Computed values

[r²SCAN] Zr4CdC3 (P63/mmc): density = 6.76 g/cm³, energy above competing phases = 8 meV/atom, cohesive energy = 6.67 eV/atom, states at Fermi level = 0.25 per eV per atom
[r²SCAN] Sr7ZnAl12O24Se2 (R3m), (12-32) surface: surface energy = 1.3 J/m²
[DD-RSH-CAM with spin-orbit coupling] SnO (Cmce): theoretical band gap = 2.3 eV; vs experiment: SnO (P4/nmm): band gap 0.7 eV
[r2SCAN+rVV10] La2Si3O9 (P63/m): shear modulus = 32 GPa, Young's modulus = 83 GPa
[r2SCAN+rVV10] tetragonal La5BaTe8 (I-4, #82), temperature: 300 (remark: without scattering by electrons; metallic, and in good metals electrons carry most of the heat; the lattice part leaves out scattering by electrons, so may be too high): lattice thermal conductivity in its best direction at 300 K by the Boltzmann equation in r2SCAN = 1.02 W/(m K), mean lattice thermal conductivity with one isotope of each element at 300 K by the Boltzmann equation in r2SCAN = 1.00 W/(m K), lattice thermal conductivity along a at 300 K by the Boltzmann equation in r2SCAN = 0.98 W/(m K), lattice thermal conductivity along b at 300 K by the Boltzmann equation in r2SCAN = 0.98 W/(m K), lattice thermal conductivity along c at 300 K by the Boltzmann equation in r2SCAN = 1.02 W/(m K)
[r²SCAN] cubic RuNiLiSi (F-43m, #216): bulk modulus = 195 GPa
[HSE] Ruddlesden-Popper ZrBa2S4: theoretical band gap = 1.4 eV
[r²SCAN] Zr2Ni3Si (P63/mmc), (21-30) surface, no spin: surface energy = 2.2 J/m²